First-principles data

compound & space group & case & method & remark & result \\
\hline
diamond cubic silicon & Fd-3m & Au_Si–Na_i pair, total magnetic moment 0 μB for q = 0 and 1 μB for q = -1, metastable configuration at q = 0 & HSE06 hybrid DFT & the spin is unsure; a lower electronic state was found; such values missed their lab check & ΔE_rel at q = 0, initial geometry q = -1 0.20 eV; mean number of phonons emitted (Huang–Rhys factor) on relaxing in charge state 0 from the charge -1 geometry 12; 1D effective phonon energy ħΩ, charge 0, 0/-1 CCD 17 meV; ΔE_rel at q = -1, initial geometry q = 0 0.11 eV; mean number of phonons emitted (Huang–Rhys factor) on relaxing in charge state -1 from the charge 0 geometry 8.4; 1D effective phonon energy ħΩ, charge -1, 0/-1 CCD 13 meV \\
SiI(OCH3)3 + HI → SiI2(OCH3)2 + CH3OH (gas-phase protonolysis) & - & - & ωB97M-V//ωB97X-D3(BJ) & - & Eckart-barrier tunneling enhancement factor at the highest saddle point at 100 °C 1; Eckart-barrier tunneling enhancement factor at the highest saddle point at 200 °C 1; Eckart-barrier tunneling enhancement factor at the highest saddle point at 300 °C 1; Eckart-barrier tunneling enhancement factor at the highest saddle point at 400 °C 1 \\
amorphous InGaZnO4 with a low mass density of 5.24 g cm⁻³ & - & In atom (bonded to 5 O; 2.84 Å from the defect) at interstitial H (charge +1; as a hydroxyl; nearest metals Zn at 2.4 Å, Zn at 2.4 Å, Zn at 2.7 Å, In at 2.8 Å and Ga at 2.9 Å) & r2SCAN meta-GGA & such values missed their lab check, which had only other elements; a learned potential made the glass; includes a lasting rearrangement of the glass & quadrupole coupling constant C_Q of ¹¹⁵In 140 MHz; asymmetry parameter η of the electric field gradient tensor 0.74 \\
one Sr adatom on free-standing monolayer h-BN with a four-atom hole (one N and its three neighbours) whose 6 rim atoms each carry one H & - & - & HSE06+rVV10 on r2SCAN+rVV10 geometries & the same calculation in r2SCAN+rVV10 missed its lab check & E_sheet + E_free atom − E_sheet+atom at the most stable site 0.29 eV; energy at the top of the pass-through barrier, relative to the atom far from the sheet 1.44 eV; energy of the lowest-energy site referenced to the adatom on the pristine sheet -0.06 eV; energy at the top of the pass-through path measured from the adatom state on the pristine monolayer 1.68 eV \\
amorphous In2O3 & - & In atom (bonded to 5 O; 3.28 Å from the defect) at two interstitial H from a split H2 (charge 0; as one H on metal and a hydroxyl; the metals nearest to either H are In at 1.7 Å, In at 2.7 Å, In at 2.8 Å, In at 2.9 Å and In at 3.2 Å) & HSE06 on r2SCAN geometries & such values missed their lab check, which had only other elements; a learned potential made the glass; includes a lasting rearrangement of the glass & quadrupole coupling constant C_Q of ¹¹⁵In 151 MHz \\
amorphous 4:1:1 indium-gallium-zinc oxide & - & O atom (neighbours Ga at 1.82 Å (which has 4 O), In at 2.08 Å (5 O), In at 2.11 Å (4 O); 2.57 Å from the defect) at an O vacancy (charge 0; the missing O was bonded to 2 In and 1 Ga; nearest metals In at 1.3 Å, In at 1.9 Å, Ga at 2.6 Å, Zn at 3.1 Å and In at 3.9 Å) & LAK with a full core hole on r2SCAN geometries & such values missed their lab check; a learned potential made the glass & E_onset(with defect) − E_onset(without defect) for the same atom's O K-edge absorption -0.10 eV; ΔE_centroid (O K-edge XAS, relative to the same atom without the defect) -0.25 eV \\
the gas-phase abstraction Ir(EtCp)(CO)2 + OH → Ir(cyclo[C(CH2CH2)CHCHCHCH])(CO)2 + H2O & - & - & ωB97M-V//ωB97X-D3(BJ) & - & Eckart-barrier tunneling enhancement factor at the highest saddle point at 100 °C 1; Eckart-barrier tunneling enhancement factor at the highest saddle point at 200 °C 1; Eckart-barrier tunneling enhancement factor at the highest saddle point at 300 °C 1; Eckart-barrier tunneling enhancement factor at the highest saddle point at 400 °C 1 \\
hydroxylated m-ZrO2(001) with 7.5 bridging OH/nm² & - & band of the antisymmetric Zr-O stretch of OH bonded to two Zr (2 modes per cell) at the reacting site after the step O-H* + MoO2Cl2 → O-MoO2Cl* + HCl, slab model with a cell area of 1.1 nm² & rev-vdW-DF2 & not checked against measurements; the product may have lower forms; less sure, as it couples to atoms that were held & infrared band strength per cell for out-of-plane polarisation 7.6 km/mol \\
CH3CH2OH* dissociation to CH2CH2OH* + H* on C2H5/Ru(0001) with 4.9 C2H5 species/nm² & - & periodic surface cell of 1.02 square nanometres & harmonic transition-state theory on RPBE//rev-vdW-DF2 & the layer has a lower arrangement that the search missed; the search may have missed a lower arrangement of the layer; the reactant is unbound in this method, so this means little & log10 of the forward rate constant in s⁻¹ at 200 °C -2.3; log10 of the forward rate constant in s⁻¹ at 300 °C 0.2; log10 of the forward rate constant in s⁻¹ at 400 °C 2.0 \\
HfZrO4 (HZO) & Pc & C_O–Y_Hf pair, polar orthorhombic phase, Hf and Zr in alternate (001) planes, charge -1, on the O site with 2 Hf at 2.12 to 2.24 Å and 2 Zr at 2.15 to 2.26 Å, atom: Hf with 6 O at 2.04 to 2.22 Å and 1 C at 2.12 Å, 2.1 Å from the defect & HSE06 ΔSCF on r2SCAN geometries & such values missed their lab check, which had only other elements; the frozen core may make Hf's shifts 10 to 20% too large & change in hafnium 4f binding energy from its perfect-crystal value -1.03 eV \\
zinc-blende aluminum antimonide & - & point defect Cl_Sb, uncharged defect, chlorine relaxed away from the ideal site, effectively an interstitial with an adjacent vacancy & PBEsol (partly with r2SCAN force constants) + T-matrix and Boltzmann transport & the same calculation in r2SCAN missed its lab check; rough, as a distortion around the defect is nearly unstable & 300 K lattice thermal conductivity at a defect density of 1E17 cm-3 40.6 W/m-K; 300 K lattice thermal conductivity at a defect density of 1E18 cm-3 38.9 W/m-K; phononic thermal conductivity at 300 K with 1 × 10¹⁹ defects per cubic centimetre 29.6 W/m-K; lattice thermal conductivity at 300 K for a defect concentration of 1 × 10²⁰ cm⁻³ 13.2 W/m-K; 300 K lattice thermal conductivity at a defect density of 1E21 cm-3 4.44 W/m-K \\
MgCp2 adsorbed on W(110), with half a layer of O in threefold hollows (2×1) & - & molecularly adsorbed at 0.88 per nm² & r2SCAN+rVV10 & partly dissociated, with a bond stretched by over 18% & shortest adsorbate–surface C–W distance 2.38 Å; shortest adsorbate–surface Mg–O distance 2.06 Å; shortest adsorbate–surface H–W distance 2.13 Å; maximum change in Mg–C bond length upon adsorption 1.297 Å; largest change in C–C bond distance upon adsorption -0.052 Å; maximum change in C–H bond length upon adsorption 0.030 Å \\
a-HfO2 on monolayer WS2 & - & O atom (bonded to 3 Hf at 2.11 to 2.18 Å; 2.3 Å from the defect's centre; 6.3 Å into the amorphous HfO2 from the other interface) at an O vacancy (charge +2; 6.2 Å into the amorphous HfO2 from the interface) in a stack & HSE06 on HSE06+D3(BJ) geometries & one small model of the interface; includes a wider rearrangement of the stack & q_IAO(O) in the ground state -0.81 e \\
a bilayer of PtSSe (S-Pt-Se from the bottom) on PtS2 in AbC BaC stacking & - & sites lettered from the bottom, anions in capitals, strained to a common lattice & r2SCAN+rVV10 & not checked against measurements & E_tot − E_tot(AbC AcB stacking) 1.55 meV per unit cell; perpendicular distance between facing atomic planes of neighbouring layers 2.876 Å; ΔV (top vacuum − bottom vacuum) 612.0 mV; interlayer shear mode frequency in the rigid-layer approximation 18.7 cm^-1; rigid-layer breathing mode frequency 28.7 cm^-1; interlayer charge transfer (electrons moved from the lower to the upper layer) 4.06 ×10¹² cm⁻² \\
wurtzite GaN & P63mc & As on N's site next to Cd on Ga's site, charge +1, atom: Cd with 4 N at 2.13 to 2.65 Å and 1 As at 2.46 Å, part of the defect & r2SCAN meta-GGA & - & ground-state Bader charge of Cd 0.91 e \\
(111) BaF2 & - & reaction Ba(C2H5)2* → Ba vacancy + Ba(C2H5)2(g) at a top Ba atom (originally bonded to 7 F), in-plane supercell area: 1.48 nm2 & ωB97M-V//r2SCAN+rVV10 & not checked against measurements & desorption energy (E_des) of the etch product 5.67 eV \\
amorphous 1:4:1 indium-gallium-zinc oxide & - & O atom (bonded to 1 In and 2 Ga at 1.84 to 2.19 Å), non-defective cell, melt-quench realization 4 & r2SCAN with semicore states & such values missed their lab check; a learned potential made the glass & nuclear quadrupole coupling constant C_Q of ¹⁷O 4.82 MHz \\
rutile tin dioxide & P4_2/mnm & point defect Pt_Sn & HSE06 hybrid DFT & spin-orbit coupling matters here, and is left out; less sure for a partly filled d or f shell; the host's gap may be too narrow & donor level (+1/0) above Ev 0.82 eV; donor level (+1/0) below Ec 2.04 eV \\
nitrogen substituting for oxygen near the interface of amorphous SiO2 on amorphous InGaZnO4, model 2 & - & 3.5 Å deep in a-InGaZnO4, measured from interface 2 & TASK & one site in one model; a metastable level in HSE06; the glass itself may hold the carrier; includes a wider rearrangement of the stack; the same calculation in HSE06 missed its lab check & ε(+3/+2) − E_VBM, a-InGaZnO4 1.57 eV; ε(+2/+1) − E_VBM, a-InGaZnO4 0.22 eV \\
β-Si3N4(0001) with 6.0 NH2 and 6.0 NH per nm² & - & band of the bend of NH bonded to two Si (the lower in wavenumber of 2 such; one mode per cell) at the reacting site after the step N-H* + MoF6 → N-MoF5* + HF, 1.5 nm² cell & r2SCAN+rVV10 & not checked against measurements; other bonds also changed, which the equation doesn't show; the product may have lower forms & infrared band strength per cell for out-of-plane polarisation 0.1 km/mol \\
short-circuited capacitor of tetragonal P4mm KNbO3(001) with TiN(001) electrodes & - & 16 cation planes thick, ending in NbO2 below and KO above, rock-salt TiN strained to fit the film, started as one domain, polarized toward the top interface, polarity named as it started, planes counted from the interface that the polarization points away from & r2SCAN+rVV10 & not checked against measurements; the electrode is strained by up to 6.0%; the film split into two opposed domains, so its polarization and field are only means & layer-resolved out-of-plane cation–anion polar shift (cation layer 1) 0.21 Å; layer-resolved out-of-plane cation–anion polar shift (cation layer 2) 0.12 Å; layer-resolved out-of-plane cation–anion polar shift (cation layer 3) 0.16 Å; layer-resolved out-of-plane cation–anion polar shift (cation layer 4) 0.09 Å; layer-resolved out-of-plane cation–anion polar shift (cation layer 5) 0.12 Å; layer-resolved out-of-plane cation–anion polar shift (cation layer 6) 0.07 Å \\
In at one Ti site 4.2 Å deep in the TiN(100) slab & - & - & RPBE on rescaled rev-vdW-DF2 geometries & the same calculation in rev-vdW-DF2 missed its lab check on pure metals & substitutional incorporation energy (In source: gaseous InH3 minus 3/2 H2, Ti sink: crystalline Ti) 4.28 eV \\
amorphous 3:1:2 indium-gallium-zinc oxide & - & In atom (bonded to 6 O; 3.60 Å from the defect) at interstitial H (charge -1; as H on metal; nearest metals Zn at 1.7 Å, In at 1.8 Å, In at 2.8 Å, In at 2.8 Å and Ga at 3.4 Å) & r2SCAN meta-GGA & such values missed their lab check, which had only other elements; a learned potential made the glass; usually not the lowest form at this charge; the sign means little, as η is near 1 & quadrupole coupling constant C_Q of ¹¹⁵In -191 MHz; asymmetry parameter η of the electric field gradient tensor 0.95 \\
zinc-blende ZnS & F-43m & vanadium (V, which isn't a vacancy) on Zn's site & HSE06 hybrid DFT & this method missed its lab check & most positive stable charge state 1 e; lowest thermodynamically stable charge state 0.00 e \\